Calculated properties

We ran DFT-r2SCAN on Cl diffusing interstitially in cubic BAs (space group F-43m, #216) (path: the lowest for long-range travel, charge -1) (remark: not checked against measurements) and found that its migration energy barrier is 1.58 eV, its pressure derivative of the migration barrier, dE_m/dP is -1.1 Å3, its biaxial strain sensitivity of the activation energy for migration, (001) plane, tension positive, signed minimum over orientations is -31 meV/%, its strain derivative of the migration barrier for biaxial strain in the (001) plane (tensile positive), maximum over orientations is 108 meV/%, its minimum strain derivative of the migration barrier over orientations, uniaxial stress along [110] (tensile strain positive) is -36 meV/% and its (∂Em/∂ε)_max over orientations, uniaxial stress along [110], tension positive is 143 meV/%.
When gaseous AlMe2(OCH2CF3) (name: dimethyl(2,2,2-trifluoroethoxo)aluminium) is calculated with G0W0@ωB97X-D3(BJ)//ωB97X-D3(BJ) (remark: not checked against measurements), the EB of occupied level 20 (numbered from the HOMO, degenerate levels grouped) is 40.9 eV.
When breakdown of RuCl2(CO)3* into RuCl2(CO)2* and CO* on an Ru(0001) surface carrying a preadsorbed Si layer of 11.8 atoms per nm² (periodic surface cell of 1.02 square nanometres) is calculated with RPBE//rev-vdW-DF2 (remark: the surface itself rearranges; an adsorbed state may be short-lived; it may split as it lands; the layer has a lower arrangement that the search missed; the barrier may be too high, as the path starts above the reactants' lowest state; the layer rearranges into a lower form than its reference), the forward activation barrier from the adsorbed reactant is 1.12 eV.
We ran HSE06 on r²SCAN+rVV10 geometries on a pair of In2S3 monolayers isostructural with α-In2Se3 and stacked fourfold side to fourfold side as AcBbA (lower) and BcCaB (upper) (at 2 GPa vertical pressure, sites listed from the bottom up, capitals for anions) (remark: not checked against measurements; a layer's own planes slip at some shifts, so it may keep its form only by symmetry) and found that its mean on-site electrostatic potential of the top layer with respect to that of the bottom layer is 32.8 mV.
We ran r²SCAN+rVV10 on O3 adsorbed on bare monoclinic ZrO2(001) (coverage 0.93 per nm², intact) (remark: the surface is metastable, as it has a lower form; at best metastable, as a reacted form is lower in r2SCAN+rVV10; a bond of the surface opens) and found that its length of the shortest adsorbate-to-surface O-Zr bond is 2.19 Å, its shortest O(ads)–O(surf) bond is 1.46 Å and its largest Δr(O–O) upon adsorption is 0.219 Å.
We ran DFT-HSE06 on Cu on La's site in hexagonal La2O3 (space group P-3m1) (net spin 1 μB at charge -1 and 0 μB at charge -2) (remark: it has rearranged away from the named sites; one vibration describes it poorly; such values missed their lab check) and found that its Huang–Rhys S of the final charge state -1 after a vertical transition at the geometry of charge state -2 is 57, its effective phonon frequency ħΩ for charge state -1 in the -1/-2 configuration coordinate diagram is 25 meV, its Huang–Rhys S of the final charge state -2 after a vertical transition at the geometry of charge state -1 is 87, its effective phonon frequency ħΩ for charge state -2 in the -1/-2 configuration coordinate diagram is 22 meV and its spectral width of the emission at T = 0 K (e⁻ capture, initial q = -1) is 0.47 eV.
When the (Ca_Al–V_Al) defect complex in aluminum nitride AlN (net magnetization 2 μB (q = +2), 1 μB (q = +1)) is calculated with DD-r²SCAN (remark: the same atoms are lower as another defect), the trap level Et − Ev (2+/+) is 1.28 eV and the trap depth Ec − Et (2+/+) is 5.37 eV.
When boundary diffusion of the substitutional-Si/Al-site-vacancy pair along the Σ3 (111) symmetric tilt boundary with [1-10] tilt axis in CsCl-type IrAl is calculated with DFT-r2SCAN (remark: not checked against measurements), the E_seg relative to the same defect in bulk IrAl (negative = bound) is 0.77 eV.